Relaxed structures from a DFT study of these cases:
- a Si dangling bond (backed by three Si) with P in place of the Si near the interface of nitrided SiO2 on Si(001)
- a Si dangling bond (backed by three Si) near the interface of nitrided SiO2 on Si(001)

They can include metastable forms and reference structures, such as a clean host or a free molecule. Learned potentials proposed many of the starting structures, and made any amorphous part.

A periodic cell (H4N9O79PSi168, charge +1, net moment 1 μB), relaxed in r2SCAN:
261
Lattice="12.1738 0 0 0 12.1738 0 0.1774 0.0424 29.7856" pbc="T T T"
O 0.749 5.76 0.138
O 4.866 9.839 0.179
O 7.221 2.579 0.326
Si 10.7 11.717 0.329
Si 1.617 0.278 0.363
Si 4.035 5.374 0.549
Si 8.769 3.042 0.555
O 1.293 3.4 0.648
Si 10.77 7.877 0.594
Si 6.364 10.359 0.605
Si 5.784 1.905 0.664
Si 8.489 6.99 0.726
Si 3.415 9.272 0.717
Si 0.08 6.337 1.559
Si 9.8 1.254 1.745
Si 1.417 2.201 1.754
Si 10.944 9.871 1.817
Si 4.86 3.662 1.911
Si 8.615 4.959 1.894
Si 3.76 7.281 1.88
Si 7.353 8.638 1.912
Si 6.107 0.028 2.013
Si 2.423 10.931 1.974
Si 11.65 1.831 3.108
Si 10.565 5.434 3.092
Si 1.842 6.75 3.127
Si 8.033 0.608 3.22
Si 6.745 4.314 3.201
Si 5.56 7.911 3.244
Si 0.598 10.298 3.249
Si 3.088 2.961 3.256
Si 9.169 9.279 3.251
Si 4.246 11.63 3.305
Si 0.04 0.019 4.546
Si 7.383 2.468 4.546
Si 11.062 3.643 4.53
Si 2.435 4.878 4.495
Si 9.863 7.317 4.457
Si 6.155 6.097 4.61
Si 1.258 8.498 4.595
Si 4.906 9.748 4.583
Si 3.705 1.24 4.699
Si 8.584 11.021 4.672
Si 9.217 3.071 5.897
Si 0.668 4.269 5.92
Si 4.277 5.479 5.887
Si 8.034 6.711 5.878
Si 11.608 7.911 5.927
Si 3.092 9.125 5.936
Si 1.843 0.612 5.964
Si 5.581 1.849 5.958
Si 6.731 10.371 5.95
Si 10.435 11.601 5.973
Si 6.148 0.014 7.321
Si 9.812 1.261 7.3
Si 1.268 2.462 7.306
Si 4.923 3.682 7.287
Si 8.612 4.897 7.278
Si 0.054 6.094 7.291
Si 3.699 7.291 7.289
Si 7.383 8.522 7.268
Si 11.025 9.74 7.303
Si 2.48 10.948 7.298
Si 7.992 0.619 8.647
Si 6.761 4.303 8.63
Si 5.545 7.901 8.626
Si 11.626 1.861 8.668
Si 3.101 3.063 8.656
Si 10.42 5.504 8.663
Si 1.878 6.696 8.66
Si 9.19 9.131 8.652
Si 0.678 10.327 8.668
Si 4.308 11.57 8.65
Si 3.693 1.224 9.998
Si 7.378 2.459 9.973
Si 11.047 3.695 10.026
Si 2.516 4.893 10.039
Si 6.159 6.111 10.033
Si 9.79 7.316 10.044
Si 1.266 8.504 10.046
Si 4.907 9.722 9.992
Si 8.587 10.957 10.005
Si 0.072 12.178 9.988
Si 5.538 1.847 11.303
Si 9.203 3.088 11.331
Si 6.739 10.327 11.33
Si 10.434 11.555 11.338
Si 1.881 0.598 11.371
Si 0.704 4.272 11.406
Si 4.335 5.536 11.416
Si 7.974 6.695 11.425
Si 11.607 7.921 11.418
Si 3.093 9.116 11.398
Si 9.866 1.254 12.616
Si 6.093 12.168 12.625
Si 1.343 2.426 12.744
Si 4.996 3.669 12.687
Si 2.426 10.932 12.749
Si 8.584 4.841 12.78
Si 12.223 6.083 12.767
Si 3.718 7.353 12.836
Si 7.344 8.543 12.755
Si 11.003 9.769 12.771
Si 7.98 0.648 13.822
Si 11.666 1.807 14.048
Si 4.279 11.547 14.026
Si 3.234 3.032 14.058
Si 10.421 5.41 14.14
Si 9.159 9.178 14.108
Si 6.76 4.21 14.155
Si 1.836 6.726 14.154
Si 5.571 7.975 14.212
Si 0.618 10.352 14.2
Si 8.552 11.149 15.296
Si 3.869 1.196 15.415
Si 7.354 2.264 15.371
Si 2.529 4.833 15.373
Si 9.786 7.284 15.384
Si 12.225 0.055 15.539
Si 11.035 3.551 15.494
Si 6.163 6.038 15.511
Si 1.181 8.518 15.598
Si 4.956 9.895 15.553
P 5.774 1.302 16.724
Si 9.338 2.403 16.673
Si 0.883 3.861 16.718
Si 4.166 5.823 16.743
Si 7.921 6.989 16.735
Si 6.61 11.294 16.658
Si 10.137 12.188 16.697
Si 1.926 0.922 16.75
Si 3.182 8.898 16.815
Si 11.375 8.08 16.887
H 10.797 9.452 16.921
O 3.711 7.366 17.023
O 7.248 8.517 16.988
O 1.424 2.405 17.275
O 0.728 4.886 17.971
O 2.347 12.157 18.028
O 9.01 3.234 18.091
O 4.219 5.173 18.238
N 9.957 11.35 18.236
N 7.171 10.853 18.315
O 0.41 10.497 18.379
Si 7.032 9.144 18.489
N 2.998 9.491 18.452
Si 1.949 10.802 18.831
Si 8.393 6.726 19.037
O 5.562 8.762 19.002
Si 8.466 11.691 19.085
Si 11.184 7.483 19.243
Si 11.194 10.594 19.21
O 8.2 1.118 19.285
O 8.13 8.332 19.391
Si 8.369 2.722 19.498
Si 0.834 5.237 19.548
O 7.123 5.898 19.578
Si 4.075 8.755 19.614
N 9.934 6.233 19.679
O 0.423 6.807 19.718
Si 3.803 5.604 19.754
O 6.898 3.325 19.861
O 3.721 7.21 19.952
N 10.964 9.035 20.049
O 2.332 5.001 20.097
O 11.867 4.364 20.293
O 1.949 11.026 20.429
O 11.324 11.721 20.389
Si 6.538 4.753 20.551
O 8.744 11.162 20.598
Si 10.349 4.818 20.704
O 4.939 4.937 20.697
N 9.38 3.319 20.789
O 4.055 9.643 20.973
Si 10.068 11.687 21.418
Si 2.914 10.582 21.649
Si 10.729 9.028 21.788
O 7.334 4.99 21.947
O 9.803 0.91 22.084
O 10.474 5.357 22.25
O 9.423 8.193 22.242
Si 9.291 2.415 22.303
O 3.462 11.951 22.304
O 10.466 10.509 22.424
O 12.035 8.485 22.581
O 2.175 9.703 22.773
O 7.828 2.251 23.027
O 5.837 0.51 23.085
O 10.362 3.021 23.335
Si 7.042 5.645 23.395
Si 10.979 4.497 23.533
O 5.445 5.534 23.482
O 7.435 7.21 23.55
Si 4.298 0.325 23.559
O 0.413 4.441 23.608
Si 0.945 9.107 23.614
Si 8.741 8.166 23.722
Si 6.98 1.235 23.982
O 2.89 5.236 24.006
O 3.847 1.78 24.155
O 8.385 9.65 24.302
O 7.784 4.775 24.546
O 7.92 0.083 24.568
Si 4.362 5.431 24.644
O 1.413 7.906 24.59
O 0.367 10.274 24.561
Si 1.563 4.638 24.714
H 9.665 7.538 24.661
O 4.148 11.404 24.745
O 10.369 5.042 24.923
Si 8.729 10.998 25.147
O 10.285 11.452 25.088
O 6.182 1.959 25.239
Si 4.625 2.462 25.435
O 1.866 3.289 25.549
O 4.652 4.083 25.499
O 4.498 6.789 25.515
Si 8.971 4.638 25.644
Si 11.659 10.914 25.736
O 1.093 5.648 25.865
O 5.35 9.388 25.893
Si 0.886 7.221 25.956
Si 4.351 10.653 26.143
O 11.488 7.431 26.231
O 9.053 3.138 26.253
Si 5.251 7.862 26.467
O 0.353 12.048 26.491
O 2.969 10.009 26.719
O 8.357 10.761 26.704
O 6.728 7.355 26.807
N 3.769 2.042 26.898
O 8.706 5.644 26.863
O 11.252 9.878 26.903
Si 2.285 2.928 27.071
O 1.683 7.781 27.234
O 9.205 8.194 27.268
Si 10.804 8.401 27.319
O 4.854 11.742 27.255
O 10.798 1.488 27.49
Si 8.137 7.004 27.488
Si 9.393 2.263 27.579
H 7.267 1.334 27.711
O 1.157 2.014 27.746
Si 2.855 8.74 27.73
Si 12.244 0.84 27.758
N 8.229 1.047 27.847
O 4.286 7.961 27.772
Si 4.207 0.843 28.042
O 2.335 4.239 28.052
Si 8.439 11.548 28.114
O 9.534 3.308 28.835
O 11.344 8.096 28.802
O 9.857 11.333 28.9
O 2.95 0.403 28.974
O 5.34 1.477 29.014
O 7.296 10.849 29.028
O 7.925 6.786 29.066
H 5.126 5.616 29.18
O 2.551 9.187 29.245
N 0.214 0.1 29.348
Si 2.091 4.69 29.603

A periodic cell (H4N9O79PSi168, charge +2), relaxed in r2SCAN:
261
Lattice="12.1738 0 0 0 12.1738 0 0.1774 0.0424 29.7856" pbc="T T T"
O 0.751 5.752 0.141
O 4.868 9.837 0.184
O 7.225 2.571 0.337
Si 10.702 11.72 0.32
Si 1.62 0.27 0.354
Si 8.771 3.041 0.549
Si 4.036 5.372 0.54
O 1.3 3.389 0.641
Si 10.773 7.877 0.587
Si 6.367 10.36 0.598
Si 5.783 1.901 0.657
Si 8.49 6.991 0.719
Si 3.415 9.269 0.708
Si 0.082 6.335 1.556
Si 9.803 1.254 1.749
Si 1.42 2.199 1.754
Si 10.942 9.871 1.817
Si 4.862 3.664 1.912
Si 8.614 4.959 1.896
Si 3.759 7.276 1.881
Si 7.354 8.636 1.914
Si 6.106 0.027 2.018
Si 2.424 10.928 1.976
Si 11.654 1.831 3.107
Si 10.564 5.434 3.09
Si 1.84 6.751 3.125
Si 8.034 0.608 3.217
Si 6.746 4.312 3.199
Si 5.559 7.912 3.241
Si 9.169 9.28 3.249
Si 0.596 10.301 3.246
Si 3.092 2.961 3.254
Si 4.245 11.628 3.305
Si 11.062 3.644 4.532
Si 2.433 4.879 4.498
Si 9.861 7.314 4.461
Si 0.039 0.02 4.552
Si 7.381 2.468 4.551
Si 6.154 6.096 4.611
Si 1.258 8.498 4.597
Si 4.907 9.745 4.589
Si 3.702 1.241 4.701
Si 8.583 11.021 4.676
Si 9.218 3.07 5.896
Si 0.667 4.269 5.921
Si 4.277 5.479 5.886
Si 8.031 6.71 5.878
Si 11.606 7.912 5.928
Si 3.089 9.126 5.937
Si 1.843 0.612 5.967
Si 5.58 1.846 5.959
Si 6.731 10.372 5.952
Si 10.433 11.6 5.974
Si 6.146 0.014 7.326
Si 9.81 1.261 7.304
Si 1.266 2.463 7.312
Si 4.919 3.68 7.289
Si 8.609 4.895 7.281
Si 0.052 6.094 7.295
Si 3.697 7.291 7.292
Si 7.382 8.521 7.272
Si 11.023 9.74 7.309
Si 2.479 10.949 7.303
Si 7.99 0.619 8.65
Si 6.76 4.301 8.631
Si 5.543 7.902 8.626
Si 11.624 1.86 8.672
Si 3.099 3.064 8.659
Si 10.418 5.504 8.665
Si 1.876 6.696 8.662
Si 9.188 9.13 8.655
Si 0.676 10.328 8.671
Si 4.306 11.57 8.654
Si 3.691 1.224 10.001
Si 7.374 2.458 9.977
Si 11.043 3.694 10.03
Si 2.514 4.893 10.042
Si 6.156 6.109 10.032
Si 9.787 7.315 10.047
Si 1.265 8.504 10.048
Si 4.904 9.723 9.996
Si 8.585 10.957 10.008
Si 0.07 12.179 9.994
Si 5.536 1.847 11.306
Si 9.2 3.088 11.334
Si 6.735 10.327 11.332
Si 10.43 11.555 11.342
Si 1.881 0.599 11.374
Si 0.705 4.272 11.408
Si 4.335 5.536 11.416
Si 7.97 6.694 11.426
Si 11.606 7.92 11.42
Si 3.089 9.116 11.4
Si 9.864 1.253 12.621
Si 6.09 12.168 12.627
Si 1.341 2.426 12.746
Si 4.995 3.669 12.687
Si 8.581 4.841 12.78
Si 12.22 6.082 12.766
Si 3.717 7.353 12.834
Si 7.343 8.544 12.754
Si 11.002 9.767 12.772
Si 2.424 10.933 12.751
Si 7.976 0.646 13.825
Si 4.276 11.547 14.028
Si 11.667 1.808 14.051
Si 3.235 3.031 14.06
Si 10.42 5.409 14.142
Si 9.155 9.176 14.112
Si 6.759 4.21 14.159
Si 1.836 6.726 14.157
Si 5.568 7.975 14.215
Si 0.615 10.353 14.203
Si 8.553 11.146 15.298
Si 3.868 1.196 15.418
Si 7.354 2.264 15.374
Si 2.529 4.831 15.369
Si 9.787 7.283 15.382
Si 12.224 0.055 15.542
Si 11.034 3.551 15.494
Si 6.165 6.042 15.508
Si 1.176 8.517 15.596
Si 4.958 9.898 15.553
P 5.774 1.306 16.726
Si 9.34 2.404 16.679
Si 0.886 3.862 16.725
Si 4.165 5.823 16.749
Si 7.922 6.992 16.744
Si 6.609 11.297 16.665
Si 10.135 12.186 16.702
Si 1.925 0.92 16.755
Si 3.179 8.899 16.82
Si 11.372 8.082 16.893
H 10.793 9.454 16.913
O 3.708 7.366 17.009
O 7.252 8.52 16.987
O 1.423 2.405 17.275
O 0.731 4.89 17.971
O 2.348 12.154 18.027
O 9.009 3.236 18.091
O 4.215 5.174 18.239
N 9.955 11.348 18.237
N 7.172 10.856 18.314
O 0.408 10.497 18.377
Si 7.032 9.146 18.491
N 2.995 9.489 18.452
Si 1.946 10.801 18.834
Si 8.392 6.73 19.048
O 5.557 8.765 18.991
Si 8.467 11.694 19.09
Si 11.194 10.595 19.215
O 8.2 1.121 19.279
Si 11.182 7.485 19.251
O 8.127 8.337 19.395
Si 8.369 2.725 19.501
Si 0.833 5.238 19.551
O 7.119 5.901 19.577
Si 4.075 8.756 19.616
N 9.933 6.236 19.681
O 0.423 6.809 19.717
Si 3.802 5.604 19.76
O 6.898 3.328 19.858
O 3.722 7.21 19.95
O 2.331 5.001 20.099
N 10.963 9.037 20.051
O 11.865 4.363 20.288
O 1.947 11.024 20.43
O 11.324 11.723 20.39
Si 6.538 4.754 20.553
O 8.745 11.165 20.6
Si 10.349 4.818 20.706
O 4.939 4.936 20.698
N 9.38 3.32 20.79
O 4.056 9.646 20.972
Si 10.069 11.689 21.422
Si 2.915 10.584 21.651
Si 10.729 9.029 21.792
O 7.337 4.992 21.945
O 9.804 0.913 22.087
O 10.477 5.36 22.249
O 9.423 8.193 22.242
Si 9.291 2.418 22.306
O 3.463 11.954 22.302
O 10.467 10.51 22.427
O 12.037 8.484 22.58
O 2.177 9.702 22.773
O 7.828 2.254 23.026
O 5.839 0.511 23.083
O 10.361 3.025 23.338
Si 7.043 5.646 23.394
Si 10.982 4.499 23.532
O 5.446 5.528 23.481
O 7.43 7.212 23.547
Si 4.3 0.328 23.556
O 0.416 4.442 23.604
Si 0.948 9.103 23.613
Si 8.737 8.166 23.721
Si 6.981 1.235 23.98
O 2.892 5.234 24.005
O 3.85 1.783 24.152
O 8.383 9.651 24.299
O 7.788 4.779 24.545
O 7.923 0.085 24.568
Si 4.363 5.43 24.643
O 1.419 7.902 24.586
O 0.368 10.268 24.563
Si 1.564 4.637 24.711
H 9.658 7.536 24.662
O 4.149 11.408 24.744
O 10.374 5.048 24.923
Si 8.729 10.997 25.142
O 10.286 11.45 25.09
O 6.185 1.958 25.24
Si 4.628 2.463 25.431
O 1.863 3.285 25.545
O 4.652 4.084 25.503
O 4.5 6.788 25.513
Si 8.975 4.643 25.64
Si 11.66 10.911 25.734
O 1.094 5.645 25.864
O 5.352 9.387 25.889
Si 0.888 7.218 25.952
Si 4.354 10.652 26.137
O 9.058 3.14 26.248
O 11.491 7.434 26.227
Si 5.254 7.861 26.462
O 0.355 12.047 26.488
O 2.971 10.01 26.716
O 8.353 10.759 26.702
O 6.73 7.356 26.806
N 3.771 2.039 26.895
O 8.711 5.642 26.865
O 11.254 9.882 26.91
Si 2.288 2.926 27.064
O 1.684 7.779 27.231
O 9.209 8.194 27.274
Si 10.808 8.401 27.315
O 4.859 11.737 27.254
O 10.803 1.492 27.498
Si 8.14 7.004 27.484
H 7.274 1.329 27.639
Si 9.396 2.265 27.57
Si 2.856 8.739 27.722
Si 12.249 0.842 27.751
N 8.229 1.051 27.835
O 1.165 2.011 27.75
O 4.289 7.963 27.77
Si 4.209 0.839 28.034
O 2.338 4.238 28.047
Si 8.437 11.553 28.105
O 9.533 3.307 28.833
O 11.35 8.095 28.8
O 9.852 11.343 28.901
O 2.955 0.395 28.973
O 5.337 1.475 29.015
O 7.298 10.855 29.028
O 7.924 6.785 29.065
H 5.136 5.618 29.18
O 2.553 9.186 29.24
N 0.217 0.098 29.348
Si 2.092 4.684 29.596

A periodic cell (H4N9O79PSi168), relaxed in HSE06:
261
Lattice="12.1738 0 0 0 12.1738 0 0.1774 0.0424 29.7856" pbc="T T T"
O 0.739 5.748 0.162
O 4.879 9.828 0.189
O 7.218 2.585 0.341
Si 10.702 11.727 0.344
Si 1.614 0.292 0.379
Si 8.766 3.042 0.579
Si 4.024 5.369 0.58
Si 10.769 7.877 0.618
Si 6.371 10.358 0.625
Si 5.783 1.909 0.684
O 1.287 3.395 0.671
Si 3.428 9.268 0.731
Si 8.498 6.985 0.752
Si 0.073 6.333 1.58
Si 9.796 1.254 1.754
Si 1.412 2.197 1.775
Si 10.945 9.877 1.821
Si 4.858 3.656 1.925
Si 8.616 4.955 1.91
Si 3.757 7.283 1.894
Si 7.354 8.636 1.919
Si 6.105 0.029 2.017
Si 2.424 10.928 1.969
Si 11.644 1.833 3.123
Si 10.564 5.434 3.108
Si 1.841 6.75 3.141
Si 8.03 0.607 3.231
Si 6.741 4.315 3.216
Si 3.084 2.96 3.271
Si 5.562 7.909 3.256
Si 9.171 9.28 3.257
Si 0.602 10.296 3.254
Si 4.241 11.633 3.311
Si 0.04 0.015 4.544
Si 7.384 2.466 4.546
Si 11.061 3.643 4.538
Si 2.434 4.876 4.498
Si 9.862 7.322 4.455
Si 6.154 6.098 4.615
Si 1.256 8.501 4.598
Si 4.903 9.751 4.578
Si 3.705 1.235 4.704
Si 8.583 11.02 4.673
Si 9.212 3.072 5.902
Si 0.668 4.27 5.925
Si 4.274 5.479 5.891
Si 8.035 6.713 5.879
Si 11.607 7.911 5.929
Si 3.094 9.124 5.936
Si 6.727 10.37 5.949
Si 1.841 0.611 5.966
Si 5.58 1.851 5.96
Si 10.434 11.601 5.973
Si 6.147 0.013 7.314
Si 9.812 1.261 7.294
Si 1.267 2.461 7.302
Si 4.923 3.682 7.284
Si 8.611 4.9 7.274
Si 0.052 6.095 7.286
Si 3.697 7.291 7.284
Si 7.38 8.523 7.262
Si 11.024 9.741 7.298
Si 2.479 10.947 7.293
Si 7.992 0.618 8.641
Si 6.759 4.305 8.627
Si 5.545 7.901 8.621
Si 9.188 9.132 8.645
Si 4.307 11.57 8.644
Si 11.625 1.862 8.664
Si 3.1 3.063 8.652
Si 10.419 5.505 8.659
Si 1.876 6.697 8.656
Si 0.678 10.326 8.662
Si 3.693 1.224 9.989
Si 7.378 2.461 9.963
Si 11.048 3.697 10.017
Si 2.515 4.894 10.031
Si 6.157 6.112 10.027
Si 9.788 7.317 10.033
Si 1.265 8.503 10.039
Si 4.906 9.722 9.982
Si 8.587 10.957 9.995
Si 0.073 12.178 9.977
Si 5.539 1.846 11.293
Si 9.203 3.089 11.32
Si 6.739 10.328 11.317
Si 10.436 11.555 11.325
Si 1.881 0.597 11.361
Si 0.703 4.273 11.397
Si 4.334 5.536 11.408
Si 7.973 6.695 11.416
Si 11.605 7.92 11.407
Si 3.093 9.117 11.388
Si 9.867 1.254 12.598
Si 6.094 12.166 12.611
Si 1.346 2.427 12.731
Si 4.997 3.668 12.676
Si 7.344 8.544 12.741
Si 2.426 10.931 12.736
Si 8.585 4.841 12.77
Si 12.221 6.085 12.757
Si 3.717 7.354 12.826
Si 11.003 9.769 12.757
Si 7.984 0.646 13.803
Si 11.665 1.806 14.028
Si 3.235 3.031 14.044
Si 4.283 11.544 14.01
Si 6.761 4.208 14.142
Si 10.42 5.41 14.13
Si 1.833 6.727 14.14
Si 9.162 9.178 14.09
Si 5.574 7.975 14.195
Si 0.62 10.35 14.183
Si 8.558 11.149 15.276
Si 3.873 1.191 15.395
Si 7.355 2.256 15.353
Si 2.528 4.834 15.358
Si 9.784 7.289 15.373
Si 12.229 0.056 15.516
Si 11.035 3.545 15.476
Si 6.163 6.039 15.495
Si 4.96 9.891 15.537
Si 1.184 8.521 15.588
Si 6.618 11.289 16.629
Si 1.928 0.92 16.728
P 5.778 1.289 16.699
Si 9.338 2.394 16.651
Si 0.882 3.853 16.694
Si 4.165 5.829 16.717
Si 7.918 6.992 16.719
Si 10.143 12.189 16.671
Si 3.187 8.901 16.799
Si 11.372 8.095 16.869
H 10.801 9.471 16.907
O 3.714 7.37 17.004
O 7.232 8.51 16.982
O 1.427 2.401 17.249
O 0.724 4.871 17.953
O 2.341 12.155 18.008
O 9.017 3.222 18.073
O 4.221 5.181 18.213
N 9.968 11.358 18.216
N 7.184 10.855 18.288
N 3.004 9.495 18.44
O 0.419 10.486 18.377
Si 7.033 9.149 18.475
Si 1.956 10.805 18.818
Si 8.396 6.728 19.017
O 5.567 8.792 19.012
Si 8.475 11.697 19.056
Si 11.18 7.486 19.221
Si 11.195 10.591 19.19
O 8.206 1.12 19.268
O 8.125 8.329 19.373
Si 8.375 2.722 19.478
Si 0.833 5.238 19.52
O 7.14 5.889 19.569
Si 4.076 8.76 19.602
Si 3.807 5.608 19.726
N 9.937 6.236 19.664
O 0.418 6.805 19.685
O 6.906 3.324 19.848
O 3.735 7.212 19.931
N 10.957 9.034 20.035
O 2.333 5.014 20.069
O 11.87 4.37 20.275
O 1.968 11.042 20.414
O 11.332 11.715 20.37
Si 6.541 4.751 20.536
O 8.752 11.168 20.568
Si 10.355 4.822 20.689
O 4.943 4.936 20.666
N 9.38 3.326 20.774
O 4.039 9.628 20.974
Si 10.071 11.692 21.387
Si 2.911 10.581 21.643
Si 10.718 9.04 21.771
O 7.319 4.985 21.94
O 9.813 0.919 22.044
O 10.488 5.348 22.237
O 9.416 8.212 22.239
Si 9.296 2.416 22.283
O 3.469 11.938 22.312
O 10.456 10.521 22.401
O 12.021 8.506 22.572
O 2.153 9.713 22.762
O 7.842 2.235 23.018
O 5.835 0.514 23.078
O 10.372 3.014 23.313
Si 7.039 5.646 23.387
Si 10.98 4.489 23.525
O 5.442 5.547 23.472
O 7.443 7.206 23.539
Si 4.304 0.314 23.566
O 0.412 4.441 23.625
Si 0.925 9.125 23.609
Si 8.737 8.175 23.718
Si 6.981 1.233 23.975
O 2.89 5.253 24.01
O 3.842 1.76 24.166
O 8.371 9.649 24.312
O 7.776 4.775 24.537
O 7.908 0.076 24.567
Si 4.367 5.436 24.639
H 9.67 7.549 24.65
O 1.379 7.925 24.588
O 0.356 10.295 24.555
Si 1.568 4.652 24.722
O 4.171 11.391 24.749
O 10.351 5.029 24.906
O 10.271 11.44 25.088
O 6.178 1.963 25.22
Si 8.715 10.997 25.159
Si 4.622 2.46 25.433
O 4.656 4.08 25.474
O 4.522 6.786 25.513
O 1.884 3.313 25.559
Si 8.958 4.637 25.642
Si 11.644 10.913 25.74
O 1.102 5.669 25.864
O 5.352 9.388 25.918
Si 0.873 7.237 25.961
Si 4.357 10.657 26.158
O 9.045 3.149 26.271
O 11.478 7.416 26.251
Si 5.25 7.86 26.482
O 0.324 12.045 26.504
O 2.978 10.014 26.729
O 8.353 10.78 26.718
O 8.69 5.653 26.846
O 6.72 7.36 26.846
N 3.778 2.059 26.905
O 11.248 9.86 26.891
Si 2.288 2.937 27.083
O 1.67 7.812 27.227
O 9.199 8.189 27.264
Si 10.796 8.393 27.333
O 4.84 11.759 27.261
O 10.799 1.511 27.495
Si 8.137 7.002 27.505
Si 9.391 2.276 27.6
O 1.157 2.009 27.721
Si 2.853 8.747 27.738
Si 12.235 0.847 27.77
H 7.269 1.349 27.797
O 4.267 7.945 27.767
N 8.234 1.056 27.868
Si 4.207 0.861 28.058
O 2.327 4.231 28.078
Si 8.445 11.557 28.135
O 11.32 8.098 28.818
O 9.528 3.314 28.855
O 9.868 11.342 28.906
O 2.948 0.438 28.989
O 5.343 1.489 29.025
O 7.957 6.773 29.079
O 7.311 10.857 29.052
H 5.103 5.612 29.203
O 2.567 9.186 29.252
N 0.212 0.118 29.356
Si 2.083 4.683 29.633
